* bare Ti(0001), ordered monolayer of the thiol C12H26S (R-SH → RS* + ½ H2, R = dodecyl), 4.49 molecules per nm², 1 per cell: rev-vdW-DF2 (remark: this kind of calculation missed its lab check; r2SCAN+rVV10's magnetism here may be an artefact; such tilts were far too large; without spin, though the layer may be magnetic) cant angle of the chains from the surface normal 40 °